Calculated properties

formula, space group, case, theory, cell volume per atom [Å3/atom]
Ti2Mo2CN, Imm2, -1.5% biaxial strain in the (100) plane, PET-MAD-S 1.6 (machine-learned potential), 12.2
Cr2Co3Ir3, Fmmm, -, PET-OMat-S (machine-learned potential), 12.4
Pt2Cu3Ga2, R3m, -, PET-OMAD-S (machine-learned potential), 13.6
SrCa2N2, P-3m1, -, DFT-PBEsol, 18.2
Hf2SiGeO8, I-4m2, -, SCAN+rVV10, 11.0
In3AlP3As, Amm2, -, DFT-r2SCAN, 24.9
Fe2CuPdTe8, C2/m, -, MACE-MPA-0 (machine-learned potential), 25.1
Sc2Co2Al, Immm, -, DFT-PBEsol, 15.4
NbWMn4, P-3m1, -, DFT-HSE06, 12.3
La2ZnIrO6, P21/c, at 5 GPa, DFT-r2SCAN, 12.3
TiCoSi, Pnma, -2.4% biaxial strain in the (001) plane, SevenNet-l3i5 (machine-learned potential), 12.7
MoPt4, I4/m, +1.2% biaxial strain in the (001) plane, DFT-r2SCAN, 15.4